Simulation summary

[DFT (LDA)] HfTaV (space group P3m1): magnetic moment = 0.00 μB/atom